Relaxed structures from a DFT study of Ir on Sc's site in ScAl7N8 (Cm)

They can include metastable forms and reference structures, such as a clean host or a free molecule. Learned potentials proposed many of the starting structures, and made any amorphous part.

A periodic cell (Al56IrN64Sc7, charge -3, atomic moments summing to 0.7 μB), relaxed in r2SCAN:
128
Lattice="-10.0372 -6.3218 -0.0035 10.0372 -6.3218 0.0035 0.0141 -6.3218 10.9645" pbc="T T T"
N -7.428 -6.42 0.002
Al -5.25 -6.339 0.018
N -3.063 -6.338 0.012
Al 5.006 -6.327 0.036
N 6.895 -6.337 0.017
N 1.982 -3.187 0.011
Al 0.015 -3.103 0.035
Al -2.494 -11.099 0.907
Al 2.489 -11.078 0.895
Al -2.476 -7.942 0.916
Al 2.541 -7.868 0.942
Al 7.62 -7.884 0.913
Al 2.522 -4.759 0.939
Al -2.494 -4.739 0.921
N -0.694 -11.005 0.986
N -0.576 -8.061 0.958
Al -7.474 -7.949 0.964
N -5.543 -7.905 1.035
N 4.412 -7.795 1.009
N -5.588 -4.781 1.015
N 4.398 -4.845 1.001
N -0.594 -4.665 0.979
N -0.602 -1.692 0.995
Al 0.04 -11.111 2.66
Al 0.019 -7.956 2.718
Al 5.056 -7.883 2.745
Al -4.973 -4.754 2.742
Al 5.039 -4.765 2.747
Al 0.017 -4.721 2.738
Al 0.038 -1.578 2.683
N -3.104 -11.089 2.756
N 1.956 -11.038 2.764
N -8.079 -7.93 2.767
Al -4.948 -7.902 2.759
N -3.046 -7.897 2.766
N 1.933 -7.916 2.755
N 6.955 -7.889 2.757
N -3.064 -4.76 2.764
N 1.933 -4.728 2.758
N -0.607 -9.524 3.533
N -5.623 -6.328 3.543
N 4.379 -6.326 3.548
Al -2.424 -12.649 3.637
Al 2.521 -12.64 3.615
Al -2.482 -9.505 3.621
Al 2.581 -9.485 3.648
Al 7.553 -9.479 3.632
Al 2.495 -6.327 3.636
N -0.606 -3.161 3.562
N -0.515 -12.656 3.664
Al -7.454 -9.481 3.652
N -5.533 -9.49 3.669
N 4.505 -9.48 3.669
Al -2.416 -6.327 3.659
N -0.505 -6.337 3.668
N -2.937 -12.645 5.472
Al 0.042 -12.644 5.49
N 1.998 -12.638 5.484
N -7.957 -9.471 5.461
Al -4.956 -9.474 5.496
N -3.004 -9.476 5.491
Sc -0.004 -9.474 5.474
N 2.07 -9.478 5.471
Al 5.071 -9.486 5.504
N 7.026 -9.492 5.501
Sc -5.003 -6.313 5.475
N -2.931 -6.319 5.488
Al 0.043 -6.317 5.545
N 2.002 -6.317 5.488
Sc 5.029 -6.326 5.471
Sc 0.004 -3.18 5.503
Al -2.45 -14.211 6.423
Al 2.558 -14.23 6.413
Al -2.451 -11.078 6.422
Al -7.455 -11.032 6.389
N -5.567 -10.959 6.432
Al 2.547 -11.042 6.418
N 4.445 -8.003 6.447
Al -2.437 -7.881 6.446
Al 2.556 -7.917 6.419
N -0.571 -14.123 6.46
N -0.569 -11.157 6.46
Al 7.614 -11.085 6.464
N 4.431 -10.967 6.461
N -5.593 -7.988 6.453
N -0.562 -7.81 6.503
N -0.546 -4.84 6.529
N -3.076 -14.245 8.221
Al 0.026 -14.206 8.228
N 1.942 -14.193 8.217
Al 0.02 -11.072 8.233
N 1.932 -11.067 8.227
N -8.032 -11.025 8.155
Al -4.977 -11.041 8.205
N -3.066 -11.04 8.222
Al 5.036 -11.035 8.226
N 6.926 -11.045 8.241
Al -4.988 -7.913 8.221
N -3.097 -7.914 8.232
N 1.942 -7.888 8.202
Al 5.051 -7.914 8.214
Al 0.03 -7.832 8.33
Al -9.939 -11.131 8.4
N -0.641 -12.64 9.01
N -5.625 -9.476 8.999
N 4.374 -9.471 9.005
Al -2.427 -15.811 9.135
N -0.527 -15.778 9.12
Al 2.531 -15.792 9.103
Al -7.508 -12.607 9.115
N -5.516 -12.635 9.053
Al -2.541 -12.646 9.135
Al 2.56 -12.634 9.133
N 4.47 -12.637 9.137
Al -2.438 -9.474 9.143
N -0.524 -9.489 9.143
Al 2.494 -9.459 9.118
N -0.727 -6.322 9.058
Al 7.506 -12.639 9.172
Ir -9.457 -12.406 10.838
Al 0.104 -15.992 10.941
N -2.976 -15.826 10.94
Sc 5.014 -9.515 10.946
Sc 4.998 -15.787 10.962
N 2.072 -15.731 10.956
Sc -0.033 -12.68 10.957
N 2.055 -12.634 10.956
N -2.965 -9.479 10.954

A periodic cell (Al56IrN64Sc7, charge -1, atomic moments summing to 2.3 μB), relaxed in r2SCAN:
128
Lattice="-10.0372 -6.3218 -0.0035 10.0372 -6.3218 0.0035 0.0141 -6.3218 10.9645" pbc="T T T"
Al 0.036 -9.537 0.021
N 1.995 -9.484 0.018
N -7.72 -6.322 0.005
Al -4.999 -6.322 0.028
N -3.027 -6.322 0.016
Sc -0.022 -6.322 0.001
Al 5.015 -6.322 0.034
N 6.932 -6.322 0.015
N 1.995 -3.16 0.018
Al 0.036 -3.108 0.022
Al -2.46 -11.084 0.927
Al 2.576 -11.071 0.95
Al -7.461 -7.895 0.946
Al -2.465 -7.929 0.941
Al 2.536 -7.89 0.946
Al 7.577 -7.882 0.931
Al 2.535 -4.753 0.946
Al -2.465 -4.715 0.942
N -0.61 -10.973 0.998
N -0.578 -8.012 0.981
N -5.56 -7.832 0.999
N 4.413 -7.808 0.999
N -5.56 -4.811 0.999
N 4.413 -4.835 0.999
N -0.579 -4.632 0.982
N -0.61 -1.671 0.998
Al 0.041 -11.075 2.719
Al -9.996 -7.892 2.716
Al 0.026 -7.933 2.746
Al 0.026 -4.711 2.747
N -3.089 -11.082 2.754
N 1.956 -11.049 2.758
N -8.082 -7.917 2.755
Al -4.967 -7.889 2.751
N -3.06 -7.89 2.764
N 1.935 -7.919 2.76
Al 5.044 -7.881 2.75
N 6.948 -7.884 2.758
Al -4.967 -4.754 2.751
N -3.06 -4.754 2.764
Al 5.045 -4.763 2.75
N 1.935 -4.725 2.76
N -0.617 -9.501 3.542
N -5.628 -6.322 3.545
N -0.617 -3.143 3.543
Al 2.521 -12.644 3.637
Al -2.498 -9.495 3.635
Al 7.539 -9.471 3.639
Al 2.498 -6.322 3.642
N 4.381 -6.322 3.55
Al -2.435 -12.644 3.652
N -0.52 -12.644 3.671
Al -7.456 -9.48 3.656
N -5.536 -9.483 3.665
Al 2.582 -9.485 3.659
N 4.501 -9.482 3.668
Al -2.428 -6.322 3.664
N -0.514 -6.322 3.665
N -2.949 -12.643 5.48
Al 0.038 -12.644 5.505
N 1.993 -12.643 5.498
Sc 5.024 -12.643 5.486
N -7.966 -9.484 5.478
Al -4.975 -9.483 5.507
N -3.021 -9.482 5.497
Sc -0.003 -9.479 5.48
N 2.071 -9.481 5.482
Al 5.062 -9.482 5.511
N 7.016 -9.484 5.501
Sc 10.034 -9.487 5.484
N -2.942 -6.322 5.487
Al 0.039 -6.322 5.525
N 1.993 -6.322 5.5
Sc 5.017 -6.322 5.479
Al -2.456 -14.208 6.425
Al 2.556 -14.24 6.426
Al -2.456 -11.079 6.425
Al 7.587 -11.079 6.441
Al -7.479 -11.048 6.426
Al 2.556 -11.046 6.426
Al -2.45 -7.887 6.438
Al 2.558 -7.917 6.429
N -0.574 -14.129 6.468
N -0.574 -11.158 6.467
N -5.592 -10.968 6.465
N 4.439 -10.968 6.469
N -5.598 -7.996 6.465
N 4.445 -7.997 6.468
N -0.569 -7.811 6.484
N -0.569 -4.833 6.484
Al -4.973 -14.243 8.224
N -3.065 -14.243 8.233
Al 0.03 -14.211 8.231
N 1.94 -14.211 8.236
N -8.08 -11.078 8.23
Al 0.03 -11.076 8.231
N 1.94 -11.076 8.236
Al -4.973 -11.044 8.225
N -3.065 -11.045 8.233
Al 5.048 -11.043 8.232
N 6.949 -11.048 8.241
Al -4.989 -7.922 8.228
N -3.088 -7.918 8.238
N 1.957 -7.887 8.234
Al -9.993 -11.095 8.27
Al 0.044 -7.87 8.274
N -0.622 -12.644 9.025
N -5.641 -9.486 9.02
N 4.396 -9.479 9.024
N -0.672 -6.322 8.994
Al -2.429 -15.811 9.139
N -0.517 -15.799 9.142
Al 2.513 -15.811 9.126
Al -7.435 -12.644 9.134
N -5.501 -12.643 9.121
Al -2.508 -12.644 9.122
Al 2.575 -12.644 9.139
N 4.487 -12.643 9.14
Al -2.429 -9.476 9.139
N -0.516 -9.488 9.142
Al 2.513 -9.477 9.127
Al 7.52 -12.644 9.152
Ir -9.789 -12.644 10.904
N -2.942 -15.815 10.959
Sc 5.03 -15.789 10.961
N 2.065 -12.644 10.963
N -2.942 -9.473 10.959
Sc 5.03 -9.498 10.961

A periodic cell (Al56IrN64Sc7, charge +1, atomic moments summing to 0.8 μB), relaxed in r2SCAN:
128
Lattice="-10.0372 -6.3218 -0.0035 10.0372 -6.3218 0.0035 0.0141 -6.3218 10.9645" pbc="T T T"
Sc -5.026 -9.468 0.003
N -2.941 -9.494 0.009
Al 0.06 -9.495 0.014
N 1.99 -9.487 0.018
Al -4.972 -6.322 0.031
N -3.024 -6.322 0.026
Sc -0.004 -6.322 0.017
N 2.072 -6.322 0.006
Al 5.053 -6.322 0.023
N 7.059 -6.322 0.006
Sc -5.026 -3.175 0.003
N 1.99 -3.156 0.018
N -2.941 -3.15 0.009
Al 0.06 -3.149 0.014
Al -2.454 -7.923 0.949
Al 2.564 -7.887 0.948
Al 2.564 -4.756 0.948
Al -2.455 -4.721 0.949
Al -2.479 -11.051 0.962
Al 2.51 -11.076 0.957
N -0.556 -11.029 1.019
N -0.573 -8.03 0.983
Al -7.527 -7.889 0.954
Al 7.558 -7.915 0.965
N -5.643 -7.787 0.98
N 4.454 -7.809 0.984
N -5.643 -4.856 0.979
N 4.454 -4.833 0.983
N -0.573 -4.614 0.984
N -0.556 -1.615 1.019
Al -4.985 -11.083 2.749
Al -4.998 -7.879 2.744
N -3.085 -7.89 2.748
Al 0.043 -7.93 2.745
Al -4.998 -4.764 2.744
N -3.085 -4.754 2.748
Al 0.043 -4.713 2.745
Al 0.06 -14.213 2.792
N -3.074 -11.085 2.76
Al 0.06 -11.075 2.793
N 1.948 -11.053 2.772
N -8.089 -7.913 2.768
N 1.95 -7.918 2.756
Al 5.053 -7.882 2.753
N 6.963 -7.882 2.764
N 1.95 -4.725 2.757
N -0.625 -9.499 3.526
N 4.398 -6.322 3.546
N -0.625 -3.145 3.526
Al -2.512 -9.483 3.638
Al 7.526 -9.483 3.642
N -5.636 -6.321 3.554
Al -2.435 -6.322 3.649
N -0.511 -6.322 3.649
Al 2.517 -6.322 3.643
Al -2.433 -12.644 3.674
N -0.516 -12.644 3.696
Al 2.525 -12.644 3.657
Al -7.445 -9.485 3.66
N -5.53 -9.484 3.659
Al 2.593 -9.48 3.663
N 4.507 -9.481 3.662
N -2.941 -12.644 5.492
Al 0.049 -12.644 5.54
N 2 -12.644 5.509
Sc 5.028 -12.643 5.489
N -7.966 -9.482 5.479
Al -4.97 -9.484 5.51
N -3.015 -9.485 5.496
Sc -0.002 -9.49 5.473
N 2.071 -9.483 5.482
Al 5.068 -9.482 5.513
N 7.022 -9.481 5.5
Sc 10.036 -9.475 5.477
N -2.937 -6.322 5.476
Al 0.046 -6.322 5.503
N 1.998 -6.322 5.499
Sc 5.024 -6.322 5.483
Al -2.458 -14.209 6.437
Al 2.567 -14.241 6.432
Al -2.458 -11.078 6.437
Al 7.583 -11.076 6.421
Al -7.466 -11.047 6.416
Al 2.567 -11.046 6.432
Al -2.454 -7.89 6.417
Al 2.571 -7.918 6.42
N -0.572 -14.134 6.488
N -0.571 -11.153 6.488
N -5.586 -10.969 6.474
N 4.45 -10.966 6.475
N -5.587 -7.999 6.471
N 4.452 -7.996 6.477
N -0.57 -7.811 6.467
N -0.569 -4.833 6.467
Al -4.981 -14.24 8.236
Al 0.053 -14.203 8.242
N 1.96 -14.212 8.247
N -8.076 -11.072 8.231
Al 0.053 -11.085 8.242
N 1.96 -11.076 8.246
Al -9.961 -11.043 8.2
Al -4.981 -11.047 8.237
Al 5.064 -11.04 8.231
N 6.976 -11.047 8.236
Al -4.974 -7.926 8.227
N -3.061 -7.919 8.232
Al 0.076 -7.924 8.203
N 1.961 -7.894 8.234
N -3.069 -14.236 8.252
N -3.069 -11.052 8.253
N -0.604 -12.644 9.047
N -5.624 -9.481 9.035
N 4.413 -9.484 9.039
N -0.601 -6.322 8.958
Al -2.427 -15.806 9.144
N -0.506 -15.814 9.149
Al 2.534 -15.803 9.126
Al -7.475 -12.644 9.125
Al -2.488 -12.644 9.132
Al 2.598 -12.644 9.146
N 4.525 -12.644 9.146
Al 7.507 -12.644 9.094
Al -2.427 -9.482 9.144
N -0.506 -9.474 9.149
Al 2.534 -9.485 9.126
N -5.556 -12.644 9.165
Ir 9.902 -12.644 10.874
N -8.109 -12.643 10.953

A periodic cell (Al56IrN64Sc7, charge +3, atomic moments summing to 0.8 μB), relaxed in r2SCAN:
128
Lattice="-10.0372 -6.3218 -0.0035 10.0372 -6.3218 0.0035 0.0141 -6.3218 10.9645" pbc="T T T"
N -2.93 -9.494 0.004
N 1.996 -9.485 0.01
N -8.164 -6.322 0.001
Al -4.959 -6.322 0.022
N -3.017 -6.322 0.018
Sc 0.002 -6.322 0.007
N 2.078 -6.322 0.001
Al 5.009 -6.322 0.022
N 7.019 -6.322 0.025
Ir 9.935 -6.322 0.042
N -2.93 -3.151 0.004
N 1.997 -3.158 0.01
N -0.542 -11.037 0.917
Al -2.454 -7.917 0.95
Al -2.454 -4.727 0.95
N -0.543 -1.608 0.916
Al -2.569 -11.052 0.952
Al 2.54 -11.032 0.981
N -0.569 -8.028 0.981
Al -7.497 -7.933 0.978
Al 2.569 -7.88 0.953
Al 7.469 -7.914 0.956
N -5.642 -7.782 0.974
N 4.458 -7.821 0.984
N -5.642 -4.861 0.973
Al 2.569 -4.763 0.953
N 4.459 -4.822 0.984
N -0.569 -4.616 0.981
Al -4.992 -7.877 2.745
N -3.083 -7.889 2.744
Al 0.049 -7.921 2.745
Al -4.992 -4.766 2.745
N -3.083 -4.755 2.743
Al 0.049 -4.723 2.745
Al 0.059 -14.227 2.823
Al -4.995 -11.079 2.756
N -3.07 -11.081 2.755
Al 0.059 -11.061 2.824
N 1.932 -11.051 2.76
N -8.106 -7.915 2.756
N 1.951 -7.918 2.754
Al 5.043 -7.885 2.76
N 6.967 -7.885 2.759
N 1.951 -4.726 2.754
N -0.632 -9.498 3.507
N -5.645 -6.321 3.539
N 4.399 -6.321 3.545
N -0.632 -3.146 3.508
Al -2.522 -9.476 3.638
Al 7.515 -9.49 3.641
Al 2.516 -6.322 3.645
Al -2.448 -12.644 3.673
N -0.526 -12.644 3.656
Al 2.526 -12.644 3.655
Al -7.45 -9.494 3.668
N -5.535 -9.478 3.658
Al 2.588 -9.471 3.672
N 4.502 -9.487 3.661
Al -2.44 -6.322 3.653
N -0.515 -6.322 3.66
N -2.943 -12.643 5.484
Al 0.047 -12.643 5.526
N 1.992 -12.644 5.495
Sc 5.019 -12.643 5.481
N -7.99 -9.484 5.478
Al -4.969 -9.479 5.511
N -3.008 -9.478 5.496
Sc -0.026 -9.465 5.478
N 2.047 -9.481 5.481
Al 5.068 -9.485 5.514
N 7.029 -9.487 5.499
N -2.942 -6.322 5.477
Al 0.052 -6.322 5.515
N 1.996 -6.321 5.501
Sc 5.02 -6.321 5.486
Sc -0.025 -3.178 5.478
Al -2.459 -14.208 6.428
Al 2.56 -14.241 6.423
Al -2.459 -11.078 6.428
Al 7.569 -11.084 6.43
Al -7.469 -11.044 6.411
Al 2.559 -11.046 6.423
Al -2.469 -7.88 6.427
Al 2.568 -7.92 6.414
N -0.57 -14.139 6.464
N -0.569 -11.147 6.464
N -5.591 -10.966 6.471
N 4.445 -10.968 6.471
N -5.592 -7.997 6.467
N 4.446 -7.998 6.474
N -0.58 -7.785 6.514
N -0.58 -4.858 6.514
Al -4.977 -14.241 8.227
N -3.069 -14.234 8.243
Al 0.054 -14.192 8.217
N 1.957 -14.211 8.24
N -8.079 -11.074 8.24
N -3.069 -11.053 8.244
Al 0.055 -11.095 8.217
N 1.957 -11.077 8.239
N 6.978 -11.051 8.249
Al -9.952 -11.022 8.22
Al -4.977 -11.045 8.228
Al 5.057 -11.042 8.224
Al -4.981 -7.923 8.221
N -3.059 -7.914 8.246
Al 0.085 -7.943 8.224
N 1.958 -7.891 8.243
N -0.601 -12.644 9.038
N -5.621 -9.481 9.031
N 4.417 -9.483 9.034
Al -2.429 -15.797 9.13
N -0.507 -15.801 9.139
Al 2.545 -15.794 9.112
Al -7.454 -12.644 9.084
Al -2.486 -12.644 9.121
Al 2.598 -12.644 9.134
N 4.524 -12.644 9.143
Al 7.451 -12.643 9.128
Al -2.429 -9.49 9.131
N -0.507 -9.487 9.138
Al 2.545 -9.493 9.111
N -0.597 -6.322 9.148
N -5.558 -12.643 9.166
Al 0.1 -15.746 10.926
Al 0.1 -9.541 10.926
Sc -5.01 -15.783 10.957
Sc -5.009 -9.503 10.958

A periodic cell (Al28IrN32Sc3, charge -2, atomic moments summing to 1.6 μB), relaxed in r2SCAN with forces of up to 0.23 eV/Å left:
64
Lattice="-5.0116 6.3218 5.4805 5.0116 6.3218 -5.4805 -5.0257 6.3218 -5.484" pbc="T T T"
Al -0.006 11.085 -8.188
N -0.646 9.503 -7.372
Al -2.527 9.503 -7.294
Al -2.451 12.651 -7.278
N -0.535 12.664 -7.245
Al -0.067 6.347 -5.45
N -2.704 6.399 -5.486
N 2.062 9.493 -5.478
Sc -5.034 12.697 -5.467
N -2.969 15.772 -5.462
Al -4.949 15.996 -5.488
N 1.87 6.342 -5.446
Al -5.004 9.446 -5.432
N -3.039 9.515 -5.438
Sc -0.005 9.515 -5.429
N -2.953 12.651 -5.45
N -0.587 7.85 -4.46
Al -2.476 7.937 -4.511
Al 2.584 7.89 -4.547
N -5.625 8.013 -4.478
N -5.594 10.996 -4.513
Al -2.455 11.097 -4.494
Al -2.464 14.21 -4.506
N -5.598 14.393 -4.509
N -0.57 11.175 -4.408
N -5.757 17.268 -4.373
Al -5.004 7.908 -2.769
N -3.102 4.742 -2.714
Al -0.001 4.77 -2.711
N 1.895 4.773 -2.68
N -3.093 7.93 -2.707
Al 0.027 7.897 -2.716
N 1.936 7.885 -2.708
Al -4.997 11.059 -2.745
N -3.096 11.064 -2.7
Al -5.008 14.285 -2.742
N -3.105 14.266 -2.711
Al 0.063 11.128 -2.549
N -0.643 6.336 -1.923
N -5.634 9.494 -1.946
N -5.542 12.666 -1.862
N -0.717 12.705 -1.939
Al -2.453 3.176 -1.815
N -0.54 3.184 -1.805
Al -2.522 6.339 -1.838
Al -7.509 9.482 -1.849
Al -2.458 9.495 -1.802
N -0.556 9.456 -1.823
Al -7.47 12.647 -1.836
Al -2.558 12.67 -1.786
Ir -9.752 12.296 -0.104
N -3.022 6.343 0.029
Sc -5.084 9.486 0.013
N -3.014 9.505 0.006
Al -4.979 6.331 0.089
Al -2.447 4.731 0.939
Al -2.455 7.968 0.946
Al -7.537 11.103 0.917
N -5.597 7.813 1.038
Al -2.551 11.094 0.957
N -5.62 11.16 1.014
N -3.032 4.748 2.733
Al -4.99 7.899 2.809
N -3.076 7.913 2.762

A periodic cell (Al28IrN32Sc3, charge -2, atomic moments summing to 1.6 μB), relaxed in r2SCAN with forces of up to 0.18 eV/Å left:
64
Lattice="-5.0116 6.3218 5.4805 5.0116 6.3218 -5.4805 -5.0257 6.3218 -5.484" pbc="T T T"
Al 0.064 11.069 -8.18
Al -2.479 9.509 -7.314
N -0.593 9.475 -7.347
Al -2.426 12.648 -7.293
N -0.514 12.647 -7.251
Al -0.038 6.341 -5.461
N 1.898 6.334 -5.46
N -2.806 6.434 -5.546
Al -4.955 9.457 -5.466
N -3.006 9.533 -5.454
N 2.102 9.483 -5.468
Sc -4.997 12.639 -5.48
N -2.923 12.652 -5.461
Al -4.926 15.844 -5.476
N -2.963 15.768 -5.479
Sc 0.032 9.507 -5.422
Ir -4.941 18.531 -5.237
Al 2.624 7.877 -4.568
N -0.576 7.84 -4.473
Al -2.469 7.923 -4.549
N -5.551 7.984 -4.549
N -5.576 10.965 -4.503
Al -2.427 11.1 -4.505
Al -2.433 14.209 -4.509
N -5.568 14.302 -4.505
N -0.549 11.184 -4.42
N -5.781 17.019 -4.3
Al -4.957 7.868 -2.803
N -3.042 4.724 -2.682
Al 0.007 4.774 -2.74
N 1.912 4.778 -2.694
N -3.053 7.92 -2.724
Al 0.057 7.891 -2.734
N 1.973 7.884 -2.734
Al -4.959 11.046 -2.742
N -3.048 11.066 -2.702
N -3.059 14.247 -2.709
Al -4.969 14.255 -2.729
Al 0.06 11.135 -2.598
N -5.612 9.463 -1.979
N -0.611 6.341 -1.93
Al -7.488 9.481 -1.863
N -5.524 12.643 -1.857
N -0.591 12.713 -1.885
Al -2.408 3.164 -1.812
N -0.5 3.188 -1.819
Al -2.488 6.332 -1.839
Al -2.434 9.484 -1.816
N -0.516 9.459 -1.822
Al -7.446 12.679 -1.848
Al -2.452 12.662 -1.782
N -3 6.332 0.028
Sc -5.085 9.494 -0.005
N -3.006 9.486 -0.019
Al -4.956 6.336 0.074
Al -2.433 7.955 0.934
Al -2.537 11.069 0.942
Al -7.603 11.159 0.9
Al -2.431 4.727 0.955
N -5.566 7.82 1.031
N -5.64 11.172 0.991
N -3.035 7.933 2.737
N -3.039 4.764 2.762
Al -4.943 7.901 2.804

A periodic cell (Al56IrN64Sc7, charge -4), relaxed in r2SCAN with forces of up to 0.18 eV/Å left:
128
Lattice="-10.0372 -6.3218 -0.0035 10.0372 -6.3218 0.0035 0.0141 -6.3218 10.9645" pbc="T T T"
Al 0.094 -9.738 0.015
Sc 4.921 -9.476 0.019
N 2.079 -9.394 0
Sc -0.122 -6.358 0.009
Al -5.506 -6.331 0.005
N -2.912 -6.342 0.019
N 1.993 -6.298 0.005
Al 4.978 -6.316 0.035
N 6.863 -6.334 0.005
N 1.953 -3.163 0.012
Al -0.002 -3.08 0.03
Sc 4.926 -3.139 0.011
Ir 0.524 -12.39 0.297
Al -2.601 -11.088 0.928
Al 2.407 -11.092 0.941
Al -2.465 -7.951 0.923
Al 7.557 -7.881 0.918
Al -7.637 -7.835 0.946
Al -2.495 -4.736 0.925
Al 2.481 -4.738 0.942
N -0.843 -10.961 1.042
N -0.561 -8.091 0.969
Al 2.514 -7.851 0.953
N 4.393 -7.778 1.024
N -5.633 -4.79 1.043
N 4.368 -4.831 1.006
N -0.594 -4.632 0.984
N -0.678 -1.701 0.991
N -5.648 -7.862 1.065
Al 0.041 -14.135 2.648
Al 0.094 -11.193 2.604
Al 0.011 -7.977 2.729
Al 0.001 -4.694 2.739
N -3.168 -11.089 2.785
N -8.088 -7.924 2.823
Al -4.983 -7.889 2.762
N -3.07 -7.902 2.766
N 1.924 -7.905 2.776
Al 5.036 -7.865 2.76
N 6.925 -7.871 2.767
N -3.081 -4.75 2.768
Al 4.992 -4.754 2.765
Al -4.995 -4.75 2.757
N 1.916 -4.715 2.771
N 2.002 -10.997 2.872
N -0.614 -9.541 3.536
N -0.621 -3.127 3.543
Al -2.486 -9.514 3.618
Al 7.543 -9.462 3.625
N -5.622 -6.322 3.578
Al 2.468 -6.314 3.647
N 4.346 -6.317 3.566
Al -2.444 -12.634 3.651
N -0.549 -12.648 3.709
Al 2.518 -12.627 3.653
Al -7.472 -9.47 3.669
N -5.558 -9.48 3.687
Al 2.594 -9.456 3.688
N 4.513 -9.459 3.689
Al -2.435 -6.325 3.651
N -0.521 -6.329 3.659
N -2.958 -12.644 5.492
Al 0.031 -12.645 5.509
N 1.989 -12.636 5.522
Sc 5.029 -12.636 5.503
N -7.974 -9.473 5.487
Al -4.973 -9.473 5.505
N -3.025 -9.481 5.497
Sc 0 -9.496 5.453
N 2.074 -9.467 5.502
Al 5.069 -9.479 5.515
N 7.019 -9.485 5.506
Sc 10.024 -9.481 5.476
N -2.939 -6.32 5.489
Al 0.017 -6.324 5.529
N 1.98 -6.313 5.503
Sc 5.012 -6.316 5.481
Al -2.454 -14.209 6.431
Al 2.546 -14.232 6.433
Al -2.454 -11.076 6.429
Al -7.487 -11.029 6.411
N -5.597 -10.955 6.447
Al 2.547 -11.036 6.436
Al -2.446 -7.888 6.445
Al 2.547 -7.915 6.423
N -0.578 -14.131 6.473
N -0.579 -11.157 6.47
Al 7.595 -11.081 6.46
N 4.433 -10.96 6.479
N -5.604 -7.99 6.47
N 4.439 -7.997 6.457
N -0.574 -7.83 6.469
N -0.567 -4.827 6.489
N -3.066 -14.254 8.228
Al 0.019 -14.226 8.242
N 1.931 -14.208 8.233
Al 0.013 -11.074 8.238
N 1.925 -11.061 8.24
N -8.084 -11.049 8.188
Al -4.962 -11.035 8.206
N -3.062 -11.04 8.228
Al 5.035 -11.038 8.249
Al -4.993 -7.912 8.238
N -3.099 -7.912 8.24
N 1.923 -7.894 8.197
Al 5.071 -7.922 8.215
Al -9.999 -11.129 8.331
N 6.931 -11.052 8.251
Al 0.011 -7.848 8.294
Al -7.467 -12.635 9.02
N -5.491 -12.637 9.018
N -0.625 -12.649 8.998
N -5.637 -9.486 9
N 4.364 -9.466 9.011
N -0.667 -6.334 9.011
N -0.534 -15.805 9.14
Al 2.516 -15.803 9.125
Al -2.526 -12.649 9.143
N 4.441 -12.638 9.141
N -0.542 -9.49 9.14
Al 2.48 -9.453 9.131
Al -2.441 -15.818 9.164
Al 2.528 -12.637 9.152
Al 7.565 -12.643 9.181
Al -2.457 -9.473 9.158
N -7.423 -12.696 10.799
N -3.048 -15.807 10.95
N -3.014 -9.484 10.961

A periodic cell (Al28IrN32Sc3, charge -4), relaxed in r2SCAN with forces of up to 0.14 eV/Å left:
64
Lattice="-5.0116 6.3218 5.4805 5.0116 6.3218 -5.4805 -5.0257 6.3218 -5.484" pbc="T T T"
N -1.476 13.336 -9.291
Al 0.089 11.095 -8.274
N -0.592 9.47 -7.517
Al -2.291 12.76 -7.534
Al -2.466 9.545 -7.406
Al -2.541 15.787 -7.333
N -0.383 12.527 -7.109
Al -4.831 9.277 -5.547
N 1.984 9.444 -5.481
Sc -0.162 9.518 -5.515
N -2.835 9.59 -5.534
Sc -4.963 12.572 -5.524
N -2.9 12.679 -5.52
Al -4.962 15.838 -5.481
N -3.008 15.8 -5.471
Ir -4.856 6.885 -5.06
N -5.571 10.818 -4.573
Al -2.422 14.217 -4.56
N -5.563 14.288 -4.568
N -5.461 17.316 -4.555
N -0.633 7.83 -4.496
Al 2.141 7.825 -4.496
Al -2.651 7.887 -4.536
Al -2.412 11.145 -4.547
N -0.542 11.169 -4.404
Al 0.048 4.771 -2.782
N 1.948 4.802 -2.753
Al -4.974 7.716 -2.825
Al -4.995 10.965 -2.8
N -3.099 11.056 -2.759
Al -4.967 14.223 -2.8
N -3.068 14.249 -2.758
N -3.031 4.712 -2.708
Al -0.16 7.921 -2.687
N -2.977 7.95 -2.594
N 1.659 7.981 -2.586
Al 0.021 11.124 -2.632
N -5.65 9.384 -2.007
N -5.585 12.609 -1.968
N -0.512 3.198 -1.867
N -0.659 6.284 -1.93
Al -7.488 12.653 -1.884
N -0.671 12.652 -1.918
Al -2.423 3.146 -1.813
Al -2.524 6.31 -1.799
Al -2.447 9.543 -1.771
N -0.575 9.543 -1.791
Al -2.512 12.657 -1.823
N -7.775 12.619 -0.086
Al -5.196 12.628 -0.05
N -3.31 12.632 -0.119
Sc -4.975 9.489 -0.034
N -2.912 9.568 0.05
Al -4.911 6.312 0.136
N -2.962 6.304 0.086
Al -2.438 4.653 0.941
Al -2.423 7.968 0.929
Al -7.531 11.088 0.923
N -5.543 7.839 1.018
N -5.642 11.122 0.966
Al -2.278 11.388 0.956
N -3.069 4.746 2.743
N -3.055 7.923 2.732
Al -4.978 7.863 2.846
